DFT results

An inhibitor layer of aniline (bound by aniline → C6H6N* + ½ H2) on clean W(110) (0.7 molecules per nm² in a 1.48 nm² surface cell) was studied in r2SCAN+rVV10, where its mean length of the N-W bonds to the surface equals 2.18 Å, its mean length of the C-W bonds to the surface equals 2.41 Å, its mean Bader charge of a molecule's largest adsorbed fragment equals -1.64 e and its change in the cell's dipole moment from the uninhibited surface (positive if its positive end points outward) equals 0.66 e Å.
Within ωB97M-V/SMD//B3LYP-D4 with no outer waters, the monocation [Y(C4H4O6)(H2O)5]⁺ in water solution (dodecahedral, singlet, ligand bound by 1 alcohol OH and 2 carboxyl O, protonated at alcohol O and coordinated alcohol O; ligand, in any protonation state: L-tartrate) is found to have a HOMO energy of -9.944 eV, a LUMO energy (may be a diffuse state) of 0.417 eV, a continuum solvation energy of -572.8 kJ/mol and a dipole moment (about the center of mass) of 31.46 D.
Within r2SCAN+rVV10, AlEt3 adsorbed on fluorinated monoclinic HfO2(-111), with 18.3 F per nm² (coverage 0.76 per nm², intact) (remark: partly dissociated, with a bond stretched by over 18%; the surface is metastable, as it has a lower form; a bond of the surface opens) is found to have a net Bader charge on the adsorbate of 0.38 e and a vacuum level shift on adsorption of -0.70 eV.
Within rev-vdW-DF2//r2SCAN+rVV10, the reaction Mo* + Hacac(g) → Mo(acac)* + 0.5 H2(g) at the added Mo atom (originally bonded to 4 Mo) on Mo(110) with an adatom (1.75 nm² cell) (remark: not checked against measurements; a state may be metastable) is found to have a reaction energy of the ligand's uptake of -2.55 eV.
Lead at a substitutional site in Rh (rhodium metal) (space group Fm-3m) was studied in r²SCAN, where its relaxation volume (216-site supercell) equals 8.6 Å³, its distance from the defect atom to the nearest Rh atom equals 2.76 Å and its Bader charge of the Pb defect atom equals 0.60 e.
An O atom (bonded to 1 In and 2 Zn; 2.97 Å from the defect) at an O vacancy holding two H (charge +2; as one H on metal and a hydroxyl; the missing O was bonded to 2 In and 1 Ga; nearest metals Ga at 1.8 Å, In at 2.1 Å, In at 3.0 Å, Ga at 3.7 Å and Ga at 3.7 Å) in InGaZnO4 (amorphous) was studied in r²SCAN (remark: such values missed their lab check; a learned potential made the glass), where its quadrupole coupling C_Q of ¹⁷O equals 4.47 MHz and its field-gradient asymmetry η equals 0.12.
the electron-induced dipolar dissociation of gaseous WO2I2 into O⁻ and WOI2⁺ was studied in ωB97M-V//ωB97X-D3(BJ) (remark: not checked against measurements), where its thermochemical threshold energy at 0 K equals 13.68 eV.
Within RPBE//rev-vdW-DF2, the reaction Al(CH3CH(CH2)CH3)2* + Co(tmeda)Cl2* → Al(CH3CH(CH2)CH3)2Cl* + Co(tmeda)Cl* on Al/Co-terminated CoAl(110) (tmeda: tetramethylethylenediamine) (remark: this method puts whole depositions too far uphill; may include the slab's own magnetism) is found to have a reaction energy (each species adsorbed separately) of -0.70 eV.
A complex of a substitutional nitrogen impurity at the oxygen site and a native zinc interstitial in wurtzite zinc oxide (charge +2, spin 1/2, about C1 symmetry, nucleus: O with 4 Zn at 1.92 to 2.02 Å, 3.22 Å from the atom with the most spin) was studied in r2SCAN on HSE06 geometries (remark: in a test radical the isotropic part was over 25% off the all-electron value), where its isotropic ¹⁷O hyperfine coupling a equals -6.16 MHz and its axial ¹⁷O hyperfine coupling b (A∥ = a + 2b) equals -7.98 MHz.
Within ωB97M-V//r2SCAN+rVV10, NO adsorbed on bare α-Al2O3(0001) (coverage 0.73 per nm², intact) (remark: not checked against measurements) is found to have an adsorption energy (negative if bound) of -0.45 eV.
A complex of a missing silicon atom and a lithium interstitial in α-quartz silica (charge -2, spin 1/2, about C1 symmetry, nucleus: O with 1 Si at 1.59 Å and 1 Li at 1.86 Å, 2.32 Å from the atom with the most spin) was studied in r2SCAN on HSE06 geometries (remark: HSE06, which gave the structure, may spread the hole too far; in a test radical the isotropic part was over 25% off the all-electron value), where its isotropic ¹⁷O hyperfine coupling a equals -104 MHz and its axial ¹⁷O hyperfine coupling b (A∥ = a + 2b) equals -55.7 MHz.
Within PBEsol on HSE06 geometries, a substitutional iron impurity at the zirconium site in m-zirconium dioxide (charge -1, spin 5/2, about C1 symmetry, nucleus: Zr with 7 O at 2.03 to 2.31 Å, 3.83 Å from the atom with the most spin) (remark: hardly checked against measurements for such a metal; the isotropic part is numerically unsure by about 3 MHz; the isotropic part lacks core polarization) is found to have an isotropic ⁹¹Zr hyperfine coupling a of -4.16 MHz.
Within r²SCAN, D022 vanadium trialuminide (Al3Ti-type structure) (remark: not checked against measurements) is found to have a share of the projected density of states at the Fermi level (Al p orbitals) of 7 %, a share of the projected density of states at the Fermi level (Al d orbitals) of 4 % and a share of the projected density of states at the Fermi level (V d orbitals) of 89 %.
the electron-induced loss of a singly charged fluorine cation from gas-phase SOF4 leaving neutral SOF3 and 2 free electrons was studied in PBE0-D3(BJ)//ωB97X-D3(BJ) (remark: not checked against measurements), where its thermochemical threshold energy at 0 K equals 20.95 eV.
Within r2SCAN+rVV10, AlN (wurtzite), Mg content 25% and Si content 25% of cation sites (σ = 0, single SQS configuration, Al24Mg12Si12N48) (remark: this method missed its lab check) is found to have an optical permittivity perpendicular to c of 4.25 and an optical permittivity along c of 4.42.
Within GGA-PBEsol, the band of the Sb-H stretch of SbH2 bonded to Si (the lower in wavenumber of 2 such; one mode per cell) at the reacting site after the step SbH3(g) → SbH2* + H* (at the two atoms of one dimer (bare Si and bare Si)) on clean Si(001)-2×1 (2.4 nm² cell) (remark: not checked against measurements; the product may have lower forms) is found to have an infrared intensity (per cell, field normal to the surface) of 2.5 km/mol.
Cu-doped stepped Ir(211) (one dopant atom on the Ir site 2.2 Å below the surface) was studied in r2SCAN+rVV10 on rescaled rev-vdW-DF2 geometries (remark: the same calculation in rev-vdW-DF2 missed its lab check on pure metals), where its substitution energy (Cu taken from solid Cu, Ir returned to solid Ir) equals 0.02 eV and its segregation energy (from the like site 4.6 Å deep, negative if this site is favored) equals -0.51 eV.
(tert-butylimido)tris(dimethylamido)tantalum adsorbed on a full inhibitor layer of (dimethylamino)trimethylsilane (bound by SiMe3(NMe2) → SiC5H14N* + ½ H2; 1.9 per nm²) on clean Ru(0001) (surface cell area 1.57 nm², p = 10 Pa) was studied in transition-state theory on rev-vdW-DF2//r2SCAN+rVV10 (remark: not checked against measurements; with estimated vibrations), where its log10 of the equilibrium fractional coverage by the intact molecule, ignoring reactions (250 °C) equals -15.2.
Within RPBE//rev-vdW-DF2, CH2* → CH* + H* on N/Ti-terminated TiN(100) is found to have an activation barrier from the adsorbed reactant of 1.11 eV.
adsorbed SiHCl3 on clean anatase-TiO2(101) (molecular adsorption, coverage 0.86 nm⁻²) was studied in r2SCAN+rVV10 (remark: at best metastable, as a reacted form is lower in r2SCAN+rVV10), where its net Bader charge on the adsorbate equals 0.05 e and its vacuum level shift on adsorption equals -0.32 eV.
An O atom (bonded to 1 In, 1 Ga and 1 Zn at 1.80 to 2.11 Å) (the higher in coupling of 2 such) in In-Ga-Zn oxide (amorphous, 3:2:1 metal atomic ratio) (quenched sample no. 2, free of defects) was studied in r²SCAN (remark: such values missed their lab check; a learned potential made the glass), where its quadrupole coupling C_Q of ¹⁷O equals 4.70 MHz and its field-gradient asymmetry η equals 0.55.
Within r²SCAN, V_Au at the peak of the γ-line for 1/6[11-2] shear on the (111) plane in Au (gold) (space group Fm-3m) is found to have a relaxation volume (far from the fault) of -7.0 Å³.
Within HSE06 (relaxed in HSE06), a substitutional chlorine impurity (Cl_O) in amorphous In-Ga-Zn-O of composition In:Ga:Zn = 1:1:2 (at EF = E_CBM, against ½Cl2 and ½O2) (remark: a learned potential made the glass; not checked against measurements; some of its traps are shallow in r2SCAN, and may ionise in a larger cell) is found to have a standard deviation over sites of the formation energy (charge -1) of 1.18 eV.
polar orthorhombic (Pca21) Hf0.5Zr0.5O2 with Ba on 3.12% of the cation sites and compensating vacancies on 1.56% of the O sites (no applied stress, one quasirandom Zr16Hf15BaO63 supercell, single-domain homogeneous reversal, Pbcm-mediated, O crossing from one side of the cation planes to the other) was studied in GGA-PBEsol (remark: not checked against measurements), where its switching barrier equals 144.2 meV per formula unit, its energy of the reversed state relative to the start, with the dopants left in place equals 0.6 meV per formula unit and its spontaneous polarization (half the charge switched along c) equals 64.1 μC/cm².